crystal	case	theory	remark	result
fluorinated monoclinic HfO2(-111) with a surface F density of 18.3 × 10¹⁴ cm⁻²	surface Hf atom (bonded to 3 O and 4 F, and to O of the adsorbate; 2.2 Å below the adsorbate-free surface's top heavy atom) beside intact adsorbed dicobalt hexacarbonyl tert-butylacetylene, adsorption density 0.76 nm⁻²	HSE06 ΔSCF on r2SCAN+rVV10 geometries	its lab check passed, but had no case like this; the surface is metastable, as it has a lower form; its calibration, in a metal, may not carry over; a bond of the surface opens; less sure, as electrons probably drifted into a level that the hole pulls down; less sure for a transition metal in a compound	BE(Hf 4f7/2) relative to E_vac of the surface prior to adsorption (single-line experimental calibration) 24.89 eV
Pr-doped m-ZrO2 (P21/c), 12.5 cat% Pr, with 3.12% compensating O vacancies	zero pressure, one Zr28Pr4O62 SQS	GGA-PBEsol	not checked against measurements; the polar phase is strongly distorted	energy relative to the polar orthorhombic Pca2_1 phase -10.1 meV per formula unit
the reaction Ru(acac)3* → Ru(CH3C(O)CC(CH3)O)(acac)2* + H* on Al-terminated RuAl(100) precovered with 22.3 Ru per nm²	1.61 nm² cell, acac: acetylacetonate	harmonic transition-state theory on optB88-vdW//rev-vdW-DF2	the same calculation in rev-vdW-DF2 missed its lab check on clean surfaces' barriers; the search may have missed a lower arrangement of the layer; may be too fast, as any rise to the separated fragments isn't counted	log10 of the forward rate constant in s⁻¹ at 200 °C 3.1; log10 of the forward rate constant in s⁻¹ at 300 °C 4.9; log10 of the forward rate constant in s⁻¹ at 400 °C 6.2; log10 of the reactive uptake coefficient per gas-surface collision at T = 300 °C 0.0
one Ir_Si substitutional defect in the outermost atomic plane of the C49-TiSi2(021) surface with Si termination	axes a < c < b	RPBE on rescaled rev-vdW-DF2 geometries	the same calculation in rev-vdW-DF2 missed its lab check on pure metals; the real surface would probably be partly covered by its own adatoms	Ir_Si defect formation energy with chemical potentials from solid Ir and solid Si 0.54 eV; impurity segregation energy, E(this site) − E(same site type 5.4 Å deep) -0.29 eV